{"compound": "Ga vacancy near the SiO₂ interface on both polar faces of Al₀.₂₅Ga₀.₇₅N", "system": "3.9 Å into the Al0.25Ga0.75N from interface 2, the N face, (000-1), of Al0.25Ga0.75N against SiO2, at a site bonded to 4 N", "method": "HSE06 hybrid DFT", "remark": "one site in one model; the defect moves or rebonds away from this site; this method missed its lab check", "+2/0 trap level above the Al₀.₂₅Ga₀.₇₅N valence band edge [eV]": 1.45, "CTL (+2/0) depth below the Al₀.₂₅Ga₀.₇₅N CBM [eV]": 2.27, "defect level (+2/0) above EV of a-SiO₂ [eV]": 2.38, "separation between the amorphous SiO₂ conduction-band edge and the +2/0 trap level, EC − Et [eV]": 5.09}